Q: What does LAK on r2SCAN geometries give for an O atom (neighbours Ga at 1.78 Å (which has 3 O), Ga at 1.90 Å (4 O), In at 2.26 Å (5 O); 2.83 Å from the defect) at an O vacancy (charge +2; the missing O was bonded to 1 In, 1 Ga and 2 Zn; nearest metals In at 2.2 Å, Ga at 2.4 Å, Zn at 2.4 Å, Zn at 2.5 Å and In at 3.6 Å) in a-InGaZnO4 obtained at a quenching rate of 270 K ps⁻¹ (remark: such values missed their lab check; a learned potential made the glass)?
A: The nuclear quadrupole coupling constant C_Q of ¹⁷O is 6.20 MHz and the η (EFG) is 0.64.